transition-state theory on HSE06-D3(BJ)//r2SCAN+rVV10 with a ωB97M-V cluster correction run on (101) surface of α-cristobalite SiO₂ with 4.9 Q³ silanols per nm², reaction O-WF5* + Me2NNH2 → O-WF4(NHNMe2)* + HF (co-reactant's ligand exchange; following O-H* + WF6 → O-WF5* + HF; the grafted W is bonded to one O of the surface), calculated in a cell of 1.63 square nanometers (remark: r2SCAN+rVV10 missed its lab check on barriers) finished: base-10 logarithm of the forward reaction rate constant (s⁻¹) from the adsorbed complex at 100 °C = -4.1, base-10 logarithm of the forward reaction rate constant (s⁻¹) from the adsorbed complex at 200 °C = -1.0, base-10 logarithm of the forward reaction rate constant (s⁻¹) from the adsorbed complex at 300 °C = 1.0, base-10 logarithm of the forward reaction rate constant (s⁻¹) from the adsorbed complex at 400 °C = 2.4